Crystal	Space group	observed	Functional	Formation enthalpy [eV atom⁻¹]
BaAg2GeS4	No. 40	-	r2SCAN+rVV10	-0.91
FeVSi2O6	P21/c	-	r2SCAN+U	-2.62
La2Pd	No. 62	-	DFT-r2SCAN	-0.56
Zr3Co4Ge4	Immm	-	DFT-r2SCAN	-0.60
Ca2(CN2)F2	No. 164	-	r2SCAN+rVV10	-2.43
Hf3Pb2B4	No. 187	-	DFT-PBEsol	-0.69
GeNb3S6	No. 193	-	r2SCAN+rVV10	-1.14
Si8C6O7	No. 162	-	DFT-r2SCAN	-1.40
Ti3Si4Se	I-4m2	-	DFT-r2SCAN	-0.75
CuTiSe2	No. 160	-	DFT-r2SCAN	-0.89
BaSr7In4O12Cl4	Cm	-	r2SCAN+rVV10	-2.65
MgCdS2	No. 92	-	r2SCAN+rVV10	-1.18
Fe7CrMo12O48	No. 146	-	r2SCAN+U	-1.88
CuRu2Cl6	No. 8	-	DFT-r2SCAN	-0.68
BeSiB2N4	I-4	-	DFT-HSE06	-1.20
SmRuGe	No. 139	-	DFT-r2SCAN	-0.76
Fe2Te	No. 193	-	DFT-r2SCAN	-0.01
alpha-PbO2-type germanium dioxide	-	GeO2 (phase not stated): formation enthalpy -580 kJ/mol (298 K)	DFT-PBEsol	-1.71
Ra2As	No. 164	-	r2SCAN+rVV10	-0.93
Li2CdSiSe4	No. 121	-	DFT-r2SCAN	-0.96
BiSiSe3	No. 148	-	r2SCAN+rVV10	-0.48
BaLuAgSe3	No. 63	-	DFT-r2SCAN	-1.74
EuB2O4 (europium(II) metaborate)	No. 14	-	DFT-r2SCAN	-2.88
Li2Ni31O32	No. 166	-	r2SCAN+U	-1.25